- N on Si's site near the interface of pseudomorphic Si0.75Ge0.25 on Si(001), 2.4 Å into the Si from interface 1, at a site bonded to 4 Si: HSE (remark: one site in one model; this method missed its lab check) defect level (0/-1) above E<sub>V</sub> of silicon 0.88 eV, trap depth below the Si conduction band, 0/-1 transition 0.24 eV
- protonolysis reaction TaCl<sub>4</sub>F(g) + HF(g) → TaCl<sub>3</sub>F<sub>2</sub>(g) + HCl(g): transition-state theory with Eckart tunneling on r2SCAN-D4//ωB97X-D3(BJ) (remark: the same calculation in ωB97M-V missed its lab check on rates; overstated, as the saddle lies below the reactants) log10 rate constant (cm3 molecule-1 s-1, 100 °C, high-P limit) -10.6, log10 rate constant (cm3 molecule-1 s-1, 200 °C, high-P limit) -11.0, log10 rate constant (cm3 molecule-1 s-1, 300 °C, high-P limit) -11.3, log10 rate constant (cm3 molecule-1 s-1, 400 °C, high-P limit) -11.4
- reaction TiCpCl3* → TiCpCl2* + Cl* on Al-terminated Al3Ti(110) precovered with 7.1 CH3 per nm², 1.4 nm² cell: optB88-vdW//rev-vdW-DF2 (remark: the same calculation in rev-vdW-DF2 missed its lab check on clean surfaces' barriers; an adsorbed state may be short-lived; the layer has a lower arrangement that the search missed; the saddle has no imaginary mode on a rigid slab; the program warned about an electronic state; the search may have missed a lower arrangement of the layer; the layer is metastable) forward activation barrier from the adsorbed reactant 1.00 eV
- anatase titanium dioxide, interstitial H paired with a substitutional Y impurity at the Ti site, charge 0, C1 but nearly Cs symmetry, local vibrational mode: the highest of 2, mainly a stretch of O-H: RPBE at r2SCAN's lattice harmonic wavenumber 3562 cm⁻¹
- neutral complex [Hf(C<sub>3</sub>H<sub>6</sub>NO<sub>3</sub>)(OH)<sub>3</sub>(H<sub>2</sub>O)] in water, octahedral, singlet, ligand bound by 1 alcohol O and 1 carboxyl O, protonated at amine N; ligand, in any protonation state: L-serinate: B3LYP-D4/C-PCM with 12 explicit outer waters mean bond length from Hf to the ligand's alcohol O 2.077 Å, avg. d(Hf–O_carboxyl) 2.196 Å, average Hf–OH bond length 2.052 Å, average Hf–O<sub>w</sub> bond distance 2.295 Å, hydrogen-bond number N<sub>HB</sub> (donor: solute, acceptor: outer waters) 5, number of hydrogen bonds accepted from outer-sphere water molecules 6
- amorphous In-Zn mixed oxide with a molar In-to-Zn ratio of 1:5, O atom (bonded to 4 Zn; 2.97 Å from the defect) at an O vacancy holding one H (charge -1; as H on metal; the missing O was bonded to 1 In and 3 Zn; nearest metals Zn at 1.9 Å, Zn at 2.0 Å, Zn at 2.1 Å, In at 2.6 Å and Zn at 3.1 Å): r²SCAN (remark: not checked against measurements; a learned potential made the glass; metals trap two of the electrons, and in HSE06 such forms are almost never as stable as charge +1; without the cell's charged background, about 0.2 eV higher per unit of positive charge; with the core hole its sign may differ) initial-state O 1s core-level binding energy shift relative to the O average in the defect-free film -0.09 eV, O 1s BE shift (initial state only, same atom, defective minus pristine) 0.21 eV
- 4H-silicon carbide, substitutional vanadium impurity at the Si site paired with a substitutional S impurity at the C site, 4H polytype, charge +2, spin 1/2, on the quasi-cubic site of C and the quasi-cubic site of Si, about Cs symmetry, nucleus: S with 3 Si at 2.19 to 2.20 Å and 1 V at 2.38 Å, part of the defect, 2.38 Å from the atom with the most spin: DD-PBE0 on HSE06 geometries ³³S nuclear quadrupole coupling constant 4.09 MHz, spin density integrated over the atom's Voronoi cell 0.005 electrons
- c-indium oxide, substitutional Cd impurity at the In site, charge 0, spin 1/2, on the In site with 6 O at a mean 2.19 Å, about C2 symmetry, nucleus: O with 1 Cd at 2.14 Å and 3 In at 2.19 to 2.24 Å, with the most spin, mean of 2 alike: DD-PBE0 on HSE06 geometries isotropic hyperfine parameter a for ¹⁷O -28.4 MHz, anisotropic part b of the ¹⁷O hyperfine interaction (A∥ = a<sub>iso</sub> + 2b) -41.0 MHz, eQV_zz/h at the ¹⁷O nucleus -5.13 MHz, spin density integrated over the atom's Voronoi cell 0.249 electrons
- second intermediate species in Si–N bond rupture through attack of HF<sub>2</sub>⁻ on Si(OH)<sub>3</sub>-NH<sub>2</sub> (a molecular model of silicon nitride) in aqueous medium, no further explicit waters, etchant at 1 mol/L, associative path; at this point: adduct: ωB97M-V/SMD//B3LYP-D4 Si–N(leaving group) Wiberg bond index 0.40, IAO charge on the central Si atom 1.90 e, q<sub>IAO</sub>(leaving N) -0.77 e, Wiberg bond order of the new Si–F bond 0.50
- short-circuited Ru(0001)/Pca2_1-Hf<sub>0.5</sub>Zr<sub>0.5</sub>O<sub>2</sub>(111)/Ru(0001) heterostructure, 6 cation planes thick, ordered alloy, hcp Ru strained to fit the film, abrupt single-domain model, polarization counted from cubic fluorite, with Al in place of the metal of the electrode's first plane at its top interface, polarized away from the top interface: RPBE on r2SCAN+rVV10 geometries (remark: not checked against measurements) n-type barrier-height shift at the top interface compared with the unmodified one -0.60 eV
- bare α-Al2O3(0001), N atom (in C6H18N3Zr; bonded to 2 C and Zr) of reacted ZrCp(NMe2)3 (split into C6H18N3Zr (on Al and O) and C5H5 (on Al)), coverage 0.73 per nm²: r2SCAN ΔSCF on r2SCAN+rVV10 geometries (remark: not checked against measurements; other products may be lower) N 1s chemical shift relative to N bonded to 2 C and Zr in gaseous cyclopentadienyltris(dimethylamido)zirconium, averaged over 3 such atoms 0.15 eV, initial-state part of the N 1s shift (relative to N bonded to 2 C and Zr in gaseous ZrCp(NMe2)3, a mean over 3 such atoms) 0.96 eV, final-state (screening) part of the N 1s shift (relative to N bonded to 2 C and Zr in gaseous ZrCp(NMe2)3, a mean over 3 such atoms) -0.81 eV
- initially bare Al(111), then modified (added Br: 4.8 per nm²), recoil ejection of AlBr from the surface, kick along the outward normal to the group AlBr as a whole with ligands that it shared with its neighbours, which has 7 Al-Al and 1 Br-Al bonds to the surface and whose Al lies 3.38 Å below the highest atom, 0.83 nm² cell at 0 K, one trajectory after a recoil of 3.276 eV: r2SCAN molecular dynamics ΔE<sub>pot</sub> at 23.26 fs 0.42 eV, ΔE<sub>pot</sub> at 46.64 fs 0.89 eV, ΔE<sub>pot</sub> at 73.91 fs 1.27 eV, ΔE<sub>pot</sub> at 101.18 fs 1.57 eV, ΔE<sub>pot</sub> at 140.14 fs 1.95 eV, ΔE<sub>pot</sub> at 186.89 fs 2.23 eV
- clean (111) surface of iridium, band of the bend of IrH bonded to 9 Ir (the lower in wavenumber of 2 such; one mode per cell) at the reacting site after the step GeH4 → GeH3* + H*, 1.0 nm² cell: rev-vdW-DF2 (remark: such values missed their lab check in r2SCAN+rVV10; the product may have lower forms) harmonic wavenumber 383 cm⁻¹
- GaP (F-43m) with a substitutional carbon concentration of 1.5×10²¹ cm⁻³ (6.25% of the phosphorus sublattice), periodic array of neutral dopants, at the undoped r2SCAN lattice, no spin-orbit coupling: HSE06 on r2SCAN geometries (remark: this method missed its lab check) conductivity effective mass of the undoped host with the same number of holes in the rigid-band model 0.475 m_e, unscreened plasma energy of the undoped host in the rigid-band approximation at the same hole concentration 2.12 eV
- amorphous Ga<sub>2</sub>O<sub>3</sub>, O atom (bonded to 2 Ga; 3.32 Å from the defect) at an O vacancy holding one H (charge +1; as H on metal; the missing O was bonded to 3 Ga; nearest metals Ga at 1.7 Å, Ga at 1.9 Å, Ga at 2.3 Å, Ga at 3.0 Å and Ga at 3.7 Å): r²SCAN (remark: not checked against measurements; a learned potential made the glass; without the cell's charged background, about 0.2 eV higher per unit of positive charge; with the core hole its sign may differ) initial-state O 1s core-level binding energy shift relative to the O average in the defect-free film -0.51 eV, O 1s BE shift (initial state only, same atom, defective minus pristine) 0.23 eV
- elementary step CH<sub>2</sub>N* → CH<sub>2</sub>* + N* at the Al/Ru-terminated (110) surface of RuAl: optB88-vdW//rev-vdW-DF2 (remark: the same calculation in rev-vdW-DF2 missed its lab check) forward activation barrier from the adsorbed reactant 1.72 eV
- reaction Ni(tmeda)Cl2* → Ni(CH3N(CH2)CH2CH2N(CH3)CH3)Cl2* + H* on Al/Ni-terminated NiAl(110) precovered with 21.9 Ni per nm², 1.64 nm² cell, tmeda: tetramethylethylenediamine: optB88-vdW//rev-vdW-DF2 (remark: the same calculation in rev-vdW-DF2 missed its lab check on clean surfaces' barriers; the program warned about an electronic state; an adsorbed state may be short-lived) forward activation barrier from the adsorbed reactant 0.81 eV
- TiN(111)/orthorhombic Hf<sub>0.5</sub>Zr<sub>0.5</sub>O<sub>2</sub>/TiN(111) stack with 5.6 additional O atoms per nm², O atom (bonded to 2 Hf at 2.05 to 2.30 Å and 2 Zr at 2.10 to 2.46 Å; 2.5 Å from the defect's centre; 4.1 Å into the orthorhombic Hf0.5Zr0.5O2 from the electrode's outer plane that the polarization points away from) at an O vacancy (4.0 Å into the orthorhombic Hf0.5Zr0.5O2 from the electrode's outer plane that the polarization points away from) in a stack: PBEsol ΔSCF on r2SCAN geometries (remark: atoms' shifts narrowly missed their lab check; one small model of the interface; the oxide has a head-to-head domain wall) O 1s core-level shift (CLS) referenced to the same atom in the defect-free cell -0.05 eV, initial-state contribution to the O 1s core-level shift relative to the same atom without the defect 0.06 eV, final-state component of the O 1s CLS vs. the same atom in the defect-free cell -0.11 eV
- HZO [Pc, no. 7], substitutional Si impurity at the Hf site paired with a substitutional La impurity at the Zr site, polar orthorhombic phase, Hf and Zr in alternate (001) planes, charge 0, spin 1/2, about C1 symmetry, nucleus: Hf with 7 O at 2.09 to 2.32 Å, 3.44 Å from the atom with the most spin: HSE (remark: a lower, rearranged state exists; the isotropic part lacks core polarization) ¹⁷⁷Hf Fermi contact hyperfine interaction -11.3 MHz, ¹⁷⁷Hf anisotropic hyperfine parameter b (A∥ = a + 2b) 0.37 MHz
- N on O's site near the interface of SiO2 on the polar faces of Al0.25Ga0.75N, 1.3 Å into the amorphous SiO2 from interface 1, the metal face, (0001), of Al0.25Ga0.75N against SiO2, at a site bonded to 1 Ga + 2 Si: HISS (remark: one site in one model; the same calculation in HSE06 missed its lab check) U_eff (q = 0) 1.64 eV
- indium gallium zinc oxide [R3m, no. 160], substitutional Fe impurity at the In site, ordered model, charge +1, 4 unpaired electrons, no free-carrier scattering, 1e20 defects/cm³, averaged over directions: PBEsol (partly with r2SCAN force constants) + T-matrix and Boltzmann transport (remark: the same calculation in r2SCAN missed its lab check on dopants that give free carriers; leaves out scattering by the defect's spin or reorientation; the change in the bonds probably reaches beyond the atoms calculated; the real, disordered material conducts heat much less well) lattice thermal conductivity at 300 K with defect scattering from the mass difference only 21.9 W/mK
- displacement of 2 H<sub>2</sub>O from aqueous [Mo(H<sub>2</sub>O)<sub>6</sub>]³⁺ by one C<sub>2</sub>H<sub>6</sub>O<sub>7</sub>P<sub>2</sub>²⁻ ion to form [Mo(C<sub>2</sub>H<sub>6</sub>O<sub>7</sub>P<sub>2</sub>)(H<sub>2</sub>O)<sub>4</sub>]⁺, ligand, in any protonation state: 1-hydroxyethane-1,1-diphosphonate: ωB97M-V/SMD//B3LYP-D4 with no outer waters (remark: this method missed its lab check; the method's mean absolute error on like measurements is 9.3 log units) log10 K<sub>assoc</sub> at T = 25 °C 22.6, standard reaction free energy ΔG° at 25 °C -129.2 kJ mol⁻¹
- amorphous Na2Si2O5, reaction Si-O + HF → Si-F + H-O of one molecule with one Si-O bond, at one 1.67 Å bond picked as typical, with the attacked Si bonded to 4 O, and the leaving O to 2 Si at an angle of 128° to the bond: rev-vdW-DF2 on r2SCAN+rVV10 geometries (remark: not checked against measurements; a learned potential made the glass; other bonds change too; the search is unsure in glasses with a metal) encounter complex energy relative to the infinitely separated molecule and glass -0.94 eV
- a-HfO<sub>2</sub>-coated a-InGaZnO<sub>4</sub>, Ga atom (bonded to 5 O at 1.85 to 2.20 Å; 3.3 Å from the defect's centre; 4.1 Å into the amorphous InGaZnO4 from the interface) at interstitial H (charge +1; 6.8 Å into the amorphous InGaZnO4 from the interface) in a stack: PBEsol ΔSCF on HSE06 geometries (remark: atoms' shifts narrowly missed their lab check; one small model of the interface) Ga 2p BE shift (reference: mean peak position inside the amorphous InGaZnO<sub>4</sub>, defect absent) 0.51 eV, initial-state (IS) core-level shift ΔE<sub>IS</sub> of Ga 2p, with the mean binding energy inside the defect-free amorphous InGaZnO<sub>4</sub> taken as zero 0.48 eV, core-hole relaxation contribution to the Ga 2p chemical shift vs. the defect-free a-InGaZnO<sub>4</sub> interior average 0.03 eV